Simulation summary

r2SCAN meta-GGA gives CuPSe3 (space group #136) a ΔE_f of -0.14 eV/atom.
r2SCAN meta-GGA predicts that CsKNbF6 (cesium potassium niobium fluoride) (space group #163) has a ΔE_f of -3.23 eV/atom.
r2SCAN meta-GGA gives the In-Sn-Bi compound InSn4Bi (space group #12) a ΔE_f of 0.17 eV/atom.
r2SCAN meta-GGA gives Sc2FeRu5B2 (scandium iron ruthenium boride) (space group #127) a ΔE_f of -0.51 eV/atom.
r2SCAN+U+rVV10 gives CsMgVCl6 (cesium magnesium vanadium chloride) (space group #5) a ΔE_f of -1.91 eV/atom.
r2SCAN+U predicts that YbCoB5O10 (space group #14) has a ΔE_f of -2.69 eV/atom.
r2SCAN meta-GGA predicts that SrAgGe2 (strontium silver germanide) (space group #11) has a ΔE_f of -0.41 eV/atom.
r2SCAN meta-GGA predicts that ZrNi4Zn (space group F-43m) has a ΔE_f of -0.40 eV/atom.